Within r2SCAN meta-GGA, the (11-20) surface of InSn3 [P-6m2] (4.9 Å film) is found to have a density of states N(E) averaged over approximately EF ± 0.2 eV of 0.491 states/eV per atom. CsK2At3 [P-3m1, no. 164] was studied in r2SCAN+D3(BJ)-ATM+SOC, where its conduction-band effective mass equals 0.28 m_e. Cu substituting for Al in V2AlC MAX phase [P63/mmc] (25% Cu) was studied in WC, where its density of states N(E) averaged over approximately EF ± 0.4 eV equals 0.576 states/eV per atom. The (110) face of AuGa [Pnma, no. 62] (thickness t = 4.7 Å) was studied in DFT-LDA (remark: doubtful: it includes the strain energy of another functional's geometry), where its surface energy equals 1.15 J m-2. Within r2SCAN-L, Mo2VSnS8 [Imm2, no. 44] (remark: doubtful: it includes the strain energy of another functional's geometry) is found to have a ΔHf of -0.70 eV atom⁻¹. Zr substituting for Cd in ilmenite CdSnO3 [R-3] (1 in 8) was studied in r2SCAN+rVV10, where its calculated widest gap in the density of states around EF equals 1.618 eV and its calculated energy gap between occupied and unoccupied states equals 0.000 eV. Experimentally, undoped CdSnO3 (ilmenite, R-3) has a band gap of 3.07 eV. The (110) surface of ScTi2Sb [Cmcm] (7.8 Å film) was studied in SCAN+rVV10 (remark: doubtful: it includes the strain energy of another functional's geometry), where its surface energy equals 2.08 J m-2. In5SnSbAs2Te [P1] was studied in PET-OMat-S (machine-learned potential), where its Hill shear modulus equals 18.71 GPa, its VRH Young's modulus equals 47.96 GPa, its Γ-point frequency of the computational cell's topmost phonon branch equals 197.9 cm^-1, its ΔH_mix relative to In5SnSb3Te (P1) and In5SnAs3Te (P1) equals 1.992 meV atom⁻¹, its polycrystalline Poisson's ratio ν (Hill average) equals 0.281 and its longitudinal acoustic velocity (polycrystalline average) equals 3.404 km s⁻¹. Within HSE06 hybrid DFT, Y2NiZn [P4/mmm, no. 123] is found to have a calculated bandgap of 0.00 eV. Ti2Co2NiSi4 [P-3m1, no. 164] was studied in r2SCAN+rVV10, where its density of states N(E) averaged over approximately EF ± 0.4 eV equals 0.421 states/eV per atom. Within HSE06 hybrid DFT, a neutral Ca vacancy (10-fold site) in Ca4Bi2O [I4/mmm] (35-atom cell, from the pure elements) (remark: doubtful: it includes the strain energy of another functional's geometry) is found to have a defect formation enthalpy ΔHf of 4.08 eV. A (100) film of La2Pd2Sn (about 12 Å thick (on the ordered crystal's own axes)) was studied in HSE06 hybrid DFT, where its calculated bandgap equals 0.00 eV.